{"formula": "Pd-Cu-Au compound Pd4CuAu", "sg": "P4/mmm, #123", "xc": "r2SCAN", "interband ε2 (0.5 eV)": 69, "interband ε2 (0.75 eV)": 53, "interband ε2 (1 eV)": 38, "interband ε2 (1.25 eV)": 30, "interband ε2 (1.5 eV)": 24, "interband ε2 (2 eV)": 17}